{"compound": "Si: the Si(001) surface with 1 B, 1 Cl and 2 H added, structure ddaa42", "method": "r2SCAN meta-GGA", "energy from the start [eV]": -4.32}
{"compound": "SiC: 4H-SiC with 3 O added and 1 C removed, in charge state +2, structure 507dce", "method": "PBEsol", "energy from the start [eV]": -2.54}
{"compound": "HfO2: the (−111) surface of monoclinic HfO2 with 1 C, 2 F and 3 H added, structure e04a13", "method": "r2SCAN meta-GGA", "energy from the start [eV]": -7.04}
{"compound": "MoS2: monolayer MoS2 with 1 Mo, 1 N and 2 O added, and 2 S removed, structure 2edee8", "method": "r2SCAN meta-GGA", "energy from the start [eV]": -0.88}
{"compound": "SiO2: α-quartz with 1 N and 2 H added, and 1 O removed, structure b349d9", "method": "PBEsol", "energy from the start [eV]": -0.73}
{"compound": "InP: InP with 3 P removed, in charge state +1, structure 1de7a9", "method": "r2SCAN meta-GGA", "energy from the start [eV]": -0.35}
{"compound": "Ge: germanium with 1 F and 1 Ge added, in charge state +1, structure fe024a", "method": "r2SCAN meta-GGA", "energy from the start [eV]": -0.25}
{"compound": "BN: monolayer hexagonal BN with 3 Si added, structure e5ae1c", "method": "r2SCAN meta-GGA", "energy from the start [eV]": -1.08}
{"compound": "Al2O3: α-Al2O3 with 2 C, 1 O and 1 Si added, and 3 Al removed, in charge state +1, structure a51dac", "method": "r2SCAN meta-GGA", "energy from the start [eV]": -9.27}